A Si dangling bond (backed by two Si and one Ge, a model of the Pb1 centre) near the interface of SiO₂ on strained Si₀.₇₅Ge₀.₂₅(001), lattice-matched in-plane to Si (1.0 Å into the Si0.75Ge0.25 from interface 1, total charge 0, reaction: Si-H → bare Si + H in a nearby bond) was studied in HSE (remark: one path at one site in one model; this method missed its lab check), where its E_a (forward) equals 2.67 eV, its backward barrier equals 0.63 eV and its energy of the final state relative to the initial state equals 2.04 eV.
an O vacancy near the interface of SiO2 on 4H-SiC(11-20) (0.0 Å into the amorphous SiO2 from interface 1, total charge 0, reaction: Si-Si + H2O → Si-OH + H-Si) was studied in RPBE (remark: one path at one site in one model; an end point may not be fully relaxed; may include a change elsewhere in the stack; not checked against measurements), where its E_a (forward) equals 1.22 eV, its backward barrier equals 1.39 eV and its energy of the final state relative to the initial state equals -0.17 eV.
Within r²SCAN+rVV10, a normal As–As bond in the vicinity of the In₀.₅Ga₀.₅As(001)/Al₂O₃ interface (In₀.₅Ga₀.₅As with As termination) (1.2 Å into the In0.5Ga0.5As from interface 2, the lower As-terminated (001) face of In0.5Ga0.5As against Al2O3, total charge 0, reaction: As-As + H2O → As-OH + H-As) (remark: one path at one site in one model; an end point may not be fully relaxed; a doubtful saddle; no saddle lies above both ends; more than one step, with one saddle converged; the path dips below its start; not checked against measurements) is found to have an E_a (forward) of 0.58 eV.
a Si dangling bond (backed by two Si and one O) near the interface of SiO2 on Si(001) (model 3) (0.7 Å into the Si from interface 2, total charge 0, reaction: Si-H → bare Si + H in a nearby bond) was studied in HSE (remark: one path at one site in one model; this method missed its lab check), where its E_a (forward) equals 2.95 eV, its backward barrier equals 0.74 eV and its energy of the final state relative to the initial state equals 2.21 eV.
Within HSE, a regular Si-O bond near the interface of HfO2/SiO2 on Si0.75Ge0.25(001) strained to Si (0.5 Å into the amorphous SiO2 from interface 1, the upper (001) face of Si0.75Ge0.25 against SiO2, total charge 0, reaction: Si-O + H2 → Si-H + H-O) (remark: one path at one site in one model; may include a change elsewhere in the stack; the reactants have a lower arrangement; not checked against measurements) is found to have an E_a (forward) of 1.89 eV and an energy of the final state relative to the initial state of 0.85 eV.
Within HSE, near-interfacial V_O in model 2 of an amorphous SiO₂/InGaZnO₄ bilayer, both layers amorphous (6.4 Å into the amorphous InGaZnO4 from interface 2, total charge +1, reaction: H in the O vacancy → the vacancy + H on a nearby anion) (remark: one path at one site in one model; not checked against measurements) is found to have an E_a (forward) of 1.89 eV, a backward barrier of 1.48 eV and an energy of the final state relative to the initial state of 0.42 eV.
Within r²SCAN, an O vacancy near the interface of HfO2/SiO2 on Si(001) (0.3 Å into the Si from interface 1, the upper (001) face of Si against SiO2, total charge 0, reaction: among the atoms of Si-Si + HCl, a step that breaks Si-Si, Hf-Cl and O-H and forms Si-H, Si-Cl and Si-H) (remark: one path at one site in one model; a more direct path may be much lower; an end point may not be fully relaxed; more than one step, with one saddle converged; not checked against measurements) is found to have an E_a (forward) of 1.82 eV.
normal O site near the interface of an amorphous HfO₂ film on amorphous In₃GaZn₂O₈ (0.5 Å into the amorphous In3GaZn2O8 from interface 1, total charge +1, reaction: O-H → H on another O, sought towards the channel's middle) was studied in HISS (remark: one path at one site in one model; the reactants have a lower arrangement; not checked against measurements), where its E_a (forward) equals 0.27 eV and its energy of the final state relative to the initial state equals -0.55 eV.
Within HSE, a Ga DB backed by three N atoms near the interface of Si₃N₄ with the polar faces of GaN (0.6 Å into the GaN from interface 1, the Ga face, (0001), of GaN against Si3N4, total charge 0, reaction: Ga-H + H′2 → Ga-H′ + HH′) (remark: one path at one site in one model; not checked against measurements) is found to have an E_a (forward) of 1.13 eV, a backward barrier of 1.13 eV and an energy of the final state relative to the initial state of 0.00 eV.
Within r²SCAN+rVV10, a Ge dangling-bond centre with two Ge and one Si neighbours near the interface of SiO₂ and relaxed Si₀.₂₅Ge₀.₇₅(001) (0.5 Å into the Si0.25Ge0.75 from interface 2, total charge 0, reaction: Ge• + H2O → Ge-OH + H) (remark: one path at one site in one model; the released atom ends up bonded, not free; not checked against measurements) is found to have an E_a (forward) of 1.40 eV, a backward barrier of 0.83 eV and an energy of the final state relative to the initial state of 0.58 eV.
Within r²SCAN+rVV10, regular hafnium-oxygen bond near the interface of amorphous HfO₂ on amorphous InGa₃Zn₂O₈ (1.6 Å into the amorphous HfO2 from interface 2, total charge 0, reaction: Hf-O + HF → Hf-F + H-O) (remark: one path at one site in one model; the start was held apart, and is no minimum; a doubtful saddle; no saddle lies above both ends; more than one step, with one saddle converged; not checked against measurements) is found to have an E_a (forward) of 0.00 eV.
Within HISS, near-interface oxygen vacancy in a-Al₂O₃/a-In₃GaZn₂O₈ (2.1 Å into the amorphous Al2O3 from interface 2, total charge +2, reaction: H in the O vacancy + H on a nearby anion → the vacancy + H2) (remark: one path at one site in one model; the reactants have a lower arrangement; not checked against measurements) is found to have an E_a (forward) of 0.88 eV and an energy of the final state relative to the initial state of -0.04 eV.
Within HSE, a regular Hf-O bond near the interface of monoclinic HfO2(001) on amorphous SiO2 (0.3 Å into the monoclinic HfO2 from interface 1, total charge 0, reaction: Hf-O + HF → Hf-F + H-O) (remark: one path at one site in one model; the bonds that change differ from those named; not checked against measurements) is found to have an E_a (forward) of 0.33 eV, a backward barrier of 0.40 eV and an energy of the final state relative to the initial state of -0.07 eV.
Within HSE, near-interface oxygen vacancy in a-Al₂O₃/a-InGaZnO₄ (5.1 Å into the amorphous Al2O3 from interface 2, total charge +1, reaction: H in the O vacancy → the vacancy + H on a nearby anion) (remark: one path at one site in one model; not checked against measurements) is found to have an E_a (forward) of 1.94 eV, a backward barrier of 0.44 eV and an energy of the final state relative to the initial state of 1.50 eV.
a Si dangling bond (backed by two N and one O) near the interface of Si4O5N2 on Si(001) (1.9 Å into the amorphous Si4O5N2 from interface 1, total charge 0, reaction: Si-H + NH3 → Si-NH2 + H2) was studied in r²SCAN (remark: one path at one site in one model; a route with other bond changes is lower; an end point may not be fully relaxed; more than one step, with one saddle converged; the path dips below its start; not checked against measurements), where its E_a (forward) equals 2.43 eV.
regular indium-oxygen bond near the interface of amorphous HfO₂ on amorphous In₂O₃ (1.1 Å into the amorphous In2O3 from interface 2, total charge 0, reaction: In-O + H2 → In-H + H-O) was studied in HSE (remark: one path at one site in one model; an end point may not be fully relaxed; not checked against measurements), where its E_a (forward) equals 0.23 eV, its backward barrier equals 0.72 eV and its energy of the final state relative to the initial state equals -0.49 eV.